Calculated properties

With a collision-limit estimate on PBE0-D3(BJ), we obtain for the gas-phase reaction SiF2 → SiF + F (remark: not checked against measurements) a log10(k∞,max/s⁻¹) at 200 °C of -51.9, a log10(k∞,max/s⁻¹) at 300 °C of -39.9 and a log10(k∞,max/s⁻¹) at 400 °C of -31.5.
Calculations on interstitial Mg in BN [F-43m] with DD-RSH-CAM (remark: a lower state may be missing; this method missed its lab check on levels) yield an emission FWHM at room temperature for hole capture in charge state +1 of 0.83 eV.
Calculations on boron incorporated on the silicon sublattice in beta-SiC (3C polytype, charge 0, spin 1/2, about C3v symmetry, nucleus: C with 3 Si at 1.86 Å, with the most spin) with HSE06 yield a ¹³C Fermi contact term a of 82.3 MHz, a dipolar ¹³C hyperfine coupling constant T (A∥ = a_iso + 2T) of 52.9 MHz, a Voronoi spin population of the atom of 0.593 electrons, a net s-electron spin within the atom's projector augmented-wave sphere of 0.022 electrons and a net p-electron spin within the atom's projector augmented-wave sphere of 0.300 electrons.
With PBE0-D3(BJ), we obtain for the gas-phase reaction BiMe3 → BiMe2 + Me a Bi-C bond length to the leaving ligand in the reactant of 2.251 Å, a Σ(Wiberg-Mayer bond orders) to the leaving ligand of 0.95, a compliance-based force constant of the bond that breaks of 183 N/m, a Bader fragment charge of the leaving ligand before dissociation of -0.32 e and a vertical electronic dissociation energy (unrelaxed fragments) of 262 kJ/mol.
With HSE06+rVV10 on r²SCAN+rVV10 geometries, we obtain for one Ni atom on free-standing pristine monolayer 1H-WSe2, at 2% biaxial tension (where it lands, in a periodic sheet of 81 atoms) a highest occupied molecular orbital (HOMO) energy with respect to the vacuum on the atom's side of the sheet of -5.61 eV and a lowest unoccupied eigenvalue aligned to the electrostatic vacuum potential on the atom's side of -3.89 eV.
With scalar-relativistic PBE0, we obtain for an isolated neutral I–Ta atom pair (lowest electronic state found, relative to the separate atoms) (remark: not checked against measurements; lacks spin-orbit coupling, which matters here) an interatomic potential at 1.8 Å of 9.480 eV, an interatomic potential at 2 Å of 1.984 eV, an interatomic potential at 2.2 Å of -1.472 eV and an interatomic potential at 2.4 Å of -2.912 eV.
Calculations on substitutional Fe on the Mo site in freestanding 2H-MoTe2 monolayer with dielectric-dependent range-separated hybrid r²SCAN (remark: such values missed their lab check) yield an E(+/2+) - E_VBM of -0.08 eV, an E_CBM - E(+/2+) of 1.98 eV, an absolute (+2/+1) transition level (vacuum level = 0) of -5.48 eV, an E(0/+) - E_VBM of 0.51 eV, a donor ionization energy (0/+) of 1.39 eV and an absolute (+1/0) transition level (vacuum level = 0) of -4.88 eV.
Calculations on the gas-phase dissociation Ir(thd)(CO) → Ir(thd) + CO (thd: 2,2,6,6-tetramethyl-3,5-heptanedionato) with r²SCAN-D4//ωB97X-D3(BJ) (remark: not checked against measurements) yield a BDE at 0 K of 3.45 eV.